Computed values

formula & symmetry & system & functional & remark & result \\
\hline
In3Sn & Pm-3m & neutral Sn-on-In antisite, 32-atom cell, In-rich & r²SCAN & doubtful & formation energy -0.17 eV \\
ordered Cd$_{0.8}$Zn$_{0.2}$S & - & (010) slab, about 10 Å thick ({110} on the underlying cubic axes), with O for the outermost S & LDA & - & EA 4.94 eV \\